Simulation summary

formula	case	theory	remark	electron affinity (from the bulk band edge, polarization's positive face) [eV]	electron affinity (from the bulk band edge, polarization's negative face) [eV]
free-standing HfO₂ slab (parent phase: polar orthorhombic Pca21, orientation: (111), cation layers: 5)	polar c axis, 45 Å² surface cell with 3 H₂O adsorbed per face and 1 H⁺ moved from the P+ face to the P− face	one-shot HSE06 on r2SCAN+rVV10 orbitals and geometries	not checked against measurements; sensitive to the arrangement of H; the k-mesh can miss a band edge	1.57	0.60